{"formula": "SnTiSr₂O₆", "sg": "Pmm2", "xc": "r²SCAN+D3(BJ)-ATM", "remark": "doubtful", "hole mass (harmonic mean over directions) [m_e]": 1.133}
{"formula": "polar orthorhombic zirconium oxide", "case": "-2% isotropic strain within the (001) plane", "xc": "PBEsol", "remark": "doubtful", "hole mass (harmonic mean over directions) [m_e]": 2.323}
{"formula": "SnGe₅Se₂Te₄", "sg": "Cm", "case": "+2% strain applied along the [001] axis", "xc": "PBE", "hole mass (harmonic mean over directions) [m_e]": 0.231, "energy relative to the unstrained cell [meV/atom]": 2.093, "uniaxial stress, positive in tension [GPa]": 1.193}
{"formula": "carobbiite (potassium fluoride)", "case": "-2% strain applied along the [001] axis", "xc": "PBEsol", "remark": "doubtful", "hole mass (harmonic mean over directions) [m_e]": 2.463}
{"formula": "HfOS (hafnium oxysulfide)", "sg": "P2₁3", "case": "+0.75% isotropic strain within the (001) plane", "xc": "PBEsol", "hole mass (harmonic mean over directions) [m_e]": 0.594, "energy relative to the unstrained cell [meV/atom]": 1.128, "mean in-plane stress, positive in tension [GPa]": 1.744}
{"formula": "PdZnO₂", "sg": "Pmna", "case": "+2% isotropic strain within the (010) plane", "xc": "PBE", "hole mass (harmonic mean over directions) [m_e]": 1.222, "energy relative to the unstrained cell [meV/atom]": 5.122, "mean in-plane stress, positive in tension [GPa]": 3.253}
{"formula": "MgCdPF", "sg": "P6̄m2", "xc": "LDA", "hole mass (harmonic mean over directions) [m_e]": 0.662}
{"formula": "alpha-Si3N4", "sg": "P31c", "case": "+1% biaxial strain in the (0001) plane, other dimensions held", "xc": "GFN1-xTB (tight binding)", "hole mass (harmonic mean over directions) [m_e]": 2.428}
{"formula": "Sn₂GeSe₆", "case": "isolated sheet, ε_biax = +1.5% in plane", "xc": "PBE", "hole mass (harmonic mean over directions) [m_e]": 0.328, "energy relative to the unstrained cell [meV/atom]": 4.604, "mean in-plane stress, positive in tension [N/m]": 1.123}
{"formula": "Bi₃AgNa₂S₆", "sg": "C2/m", "xc": "r2SCAN", "hole mass (harmonic mean over directions) [m_e]": 0.514}
{"formula": "Ca₂SnO₄ (dicalcium stannate)", "sg": "Pbam", "case": "cell parameters taken from Ca₂PbO₄", "xc": "SCAN", "remark": "doubtful", "hole mass (harmonic mean over directions) [m_e]": 2.062}
{"formula": "TlCsIBr", "sg": "P4/mmm", "xc": "PBE", "hole mass (harmonic mean over directions) [m_e]": 0.608, "shear modulus (Hill average) [GPa]": 4.98, "Young's modulus (Hill average) [GPa]": 13.00}
{"formula": "ordered AlP₀.₅As₀.₅", "sg": "P3m1", "case": "sheared by +2.4% between the [0001] and [11̄00] axes", "xc": "PBE", "hole mass (harmonic mean over directions) [m_e]": 0.354}
{"formula": "Sb₂S₃ (antimony(III) sulfide)", "case": "isolated sheet, ε_biax = +1.5% in plane", "xc": "PBEsol", "hole mass (harmonic mean over directions) [m_e]": 2.470, "energy relative to the unstrained cell [meV/atom]": 1.953, "mean in-plane stress, positive in tension [N/m]": 0.515}
{"formula": "Ge₂HfSiN₄O₂", "sg": "P1", "case": "+1% strain applied along the [010] axis", "xc": "PBE", "hole mass (harmonic mean over directions) [m_e]": 3.436, "energy relative to the unstrained cell [meV/atom]": 0.525, "uniaxial stress, positive in tension [GPa]": 1.228}
{"formula": "NbLaBa₂O₆", "sg": "C2/m", "case": "-2.4% isotropic strain within the (001) plane", "xc": "PBEsol", "hole mass (harmonic mean over directions) [m_e]": 2.267, "energy relative to the unstrained cell [meV/atom]": 9.928, "mean in-plane stress, positive in tension [GPa]": -4.257}
{"formula": "Al₃B₅As₈", "sg": "Pmm2", "xc": "LDA", "hole mass (harmonic mean over directions) [m_e]": 0.419}
{"formula": "ZrTi₂Ba₃O₉", "sg": "Cmmm", "case": "-0.8% isotropic strain within the (001) plane", "xc": "revTPSS", "remark": "doubtful", "hole mass (harmonic mean over directions) [m_e]": 1.242}
{"formula": "Ga₆P₅As", "sg": "Cm", "xc": "optB88-vdW", "hole mass (harmonic mean over directions) [m_e]": 0.178}
{"formula": "LiC", "sg": "Immm", "case": "+2% isotropic strain within the (010) plane", "xc": "PBE", "hole mass (harmonic mean over directions) [m_e]": 1.832, "energy relative to the unstrained cell [meV/atom]": 2.527, "mean in-plane stress, positive in tension [GPa]": 1.714}
{"formula": "Cu2GaAlO4", "sg": "P-3m1", "case": "-1% uniaxial strain along [11-20]", "xc": "revTPSS", "remark": "doubtful", "hole mass (harmonic mean over directions) [m_e]": 2.712}
{"formula": "ordered Ge₂.₅Si₀.₅N₄", "sg": "Pm", "case": "+2% isotropic strain within the (100) plane", "xc": "PBEsol", "hole mass (harmonic mean over directions) [m_e]": 1.370, "energy relative to the unstrained cell [meV/atom]": 10.34, "mean in-plane stress, positive in tension [GPa]": 6.744}
{"formula": "InGaO₃", "sg": "C2/m", "xc": "optB86b-vdW", "remark": "doubtful", "hole mass (harmonic mean over directions) [m_e]": 0.671}
{"formula": "ordered Ge₁.₅Si₁.₅N₄", "sg": "C2", "case": "-1.2% strain applied along the [001] axis", "xc": "LDA", "remark": "doubtful", "hole mass (harmonic mean over directions) [m_e]": 1.323}
{"formula": "InScLa₂O₆", "sg": "P2₁/c", "case": "sheared by +1.12% between the [010] and [001] axes", "xc": "PBE", "remark": "doubtful", "hole mass (harmonic mean over directions) [m_e]": 1.596}
{"formula": "KLaSn2O6", "sg": "P4/mmm", "xc": "PBE+D3", "hole mass (harmonic mean over directions) [m_e]": 1.775}
{"formula": "SnK₄S₄", "sg": "P4̄3m", "xc": "PBE", "remark": "doubtful", "hole mass (harmonic mean over directions) [m_e]": 6.155}
{"formula": "B₂NP", "sg": "Amm2", "case": "1 GPa", "xc": "r²SCAN+D4", "remark": "doubtful", "hole mass (harmonic mean over directions) [m_e]": 0.449}
{"formula": "AlCu₂ScO₄", "sg": "P2/m", "xc": "PBE", "remark": "doubtful", "hole mass (harmonic mean over directions) [m_e]": 1.260}
{"formula": "Ga5AlN6", "sg": "P3m1", "case": "-1.5% biaxial strain in the (0001) plane", "xc": "PBEsol+D3(BJ)", "hole mass (harmonic mean over directions) [m_e]": 0.509}
{"formula": "ordered Sn₁.₅GeSi₀.₅N₄", "sg": "Pm", "case": "-1.5% strain applied along the [100] axis", "xc": "RPBE", "remark": "doubtful", "hole mass (harmonic mean over directions) [m_e]": 1.775}
{"formula": "Zn4Te3S", "sg": "Cm", "case": "+2% uniaxial strain along [010]", "xc": "PBEsol", "hole mass (harmonic mean over directions) [m_e]": 0.231, "energy relative to the unstrained cell [meV/atom]": 1.996, "uniaxial stress, positive in tension [GPa]": 1.295}